Calculated properties

orthorhombic Y2AlGe3(001) surface in Pnma, orthorhombic, outermost layer Y, subsurface Ge; r2SCAN; mean in-plane tensile surface stress: 2.5 N/m
MgIn in P4/mmm, (100) surface, ending in half a plane of In over Mg; r2SCAN; mean in-plane tensile surface stress: 0.7 N/m
monoclinic Ag3In(PO4)2(112) surface in C2/m, monoclinic, outermost layer O, subsurface O, O and O; r2SCAN; mean in-plane tensile surface stress: 0.2 N/m
orthorhombic Ca2CoRhSn4(010) surface in Amm2, orthorhombic, outermost layer Ca2CoRhSn4, subsurface Ca2CoRhSn4; r2SCAN; mean in-plane tensile surface stress: 1.5 N/m
monoclinic Sc5TaC4(100) surface in C2/m, monoclinic, outermost layer Sc2C, subsurface ScTaC2; r2SCAN; mean in-plane tensile surface stress: 1.0 N/m
cubic MgZrPt2(100) surface in Fm-3m, cubic, outermost layer half a plane of Pt, subsurface MgZr; r2SCAN; mean in-plane tensile surface stress: 1.8 N/m
tetragonal In4Sb3Se(101) surface in I-42m, tetragonal, outermost layer half a plane of Se, subsurface In; r2SCAN+rVV10; mean in-plane tensile surface stress: 1.3 N/m
cubic TiCoPtZn(110) surface in F-43m, cubic, outermost layer TiCoPtZn, subsurface TiCoPtZn; r2SCAN; mean in-plane tensile surface stress: 2.7 N/m
hexagonal Ba2La3Si7(10-10) surface in P-62m, hexagonal, outermost layer Si, subsurface Ba; r2SCAN; mean in-plane tensile surface stress: 0.3 N/m
tetragonal TaNb4C4(001) surface in I4/m, tetragonal, outermost layer TaNb4C4, subsurface TaNb4C4; r2SCAN; mean in-plane tensile surface stress: 2.8 N/m
Heusler Co2HfAl(111) surface, outermost layer half a plane of Hf, subsurface Co; r2SCAN; mean in-plane tensile surface stress: 2.8 N/m
hexagonal CrB2(10-12) surface in P63/mmc, hexagonal, outermost layer Cr, subsurface B; r2SCAN; mean in-plane tensile surface stress: -0.7 N/m
KAuF6 in R-3m, (11-20) surface, ending in 2 F over KAuF2; r2SCAN; mean in-plane tensile surface stress: 0.2 N/m
monoclinic Bi2(SeO3)2(SeO4) in C2/c, monoclinic, (110) face, outermost layer half a plane of O, subsurface O and Se; r2SCAN; mean in-plane tensile surface stress: -0.8 N/m
FeNiAl2 in P4/mmm, (001) surface, ending in half a plane of Al over FeNi; r2SCAN; mean in-plane tensile surface stress: 2.8 N/m
tetragonal TiNbIr2(102) surface in P4/mmm, tetragonal, outermost layer Ir, subsurface TiNb; r2SCAN; mean in-plane tensile surface stress: 4.0 N/m
Ta6S in P-1, (010) surface, ending in Ta over Ta and S; r2SCAN; mean in-plane tensile surface stress: 2.0 N/m
Ni2Co3O8 in C2/m, (100) surface, ending in Ni over 2 O; r2SCAN; mean in-plane tensile surface stress: -0.8 N/m
orthorhombic Co2P(100) surface in Pnma, orthorhombic, outermost layer Co, subsurface Co, P, P, Co, Co and Co; r2SCAN; mean in-plane tensile surface stress: -0.9 N/m
orthorhombic CaCo2Ga3(001) surface in Cmcm, orthorhombic, outermost layer half a plane of Co, subsurface CaGa3; r2SCAN; mean in-plane tensile surface stress: 1.1 N/m
Sc3Rh4Cu in R-3m, (10-11) surface, ending in half a plane of Cu over Rh; r2SCAN; mean in-plane tensile surface stress: 1.7 N/m
monoclinic Tm(OH)2Cl(001) surface in P21/m, monoclinic, outermost layer Cl, subsurface H; r2SCAN+rVV10 (remark: 4f levels left out); mean in-plane tensile surface stress: 0.1 N/m
3R β-CuSCN(11-20) surface in R3m, rhombohedral, outermost layer CuSCN, subsurface CuSCN; r2SCAN; mean in-plane tensile surface stress: -0.2 N/m
monoclinic Mg13Co(100) surface in C2/m, monoclinic, outermost layer Mg, subsurface 2 Mg; r2SCAN; mean in-plane tensile surface stress: 0.7 N/m